Computed values

Crystal; System; Theory; Remark; Initial-state part of the C 1s shift (relative to C bonded to 3 H and C in gaseous APTES, after adding the adsorbate-free surface's work function) [eV]
H/Ru(0001) (1 ML, fcc hollow); "C atom (in C9H24NO3Si, which has no bond to the surface; bonded to 3 H and C; one of 3 alike) of reacted (3-aminopropyl)triethoxysilane (turned into C9H24NO3Si (with H from the slab, with no bond to the surface)), coverage 0.63 per nm²"; r2SCAN ΔSCF on r2SCAN+rVV10 geometries; "not checked against measurements; other products may be lower"; 1.57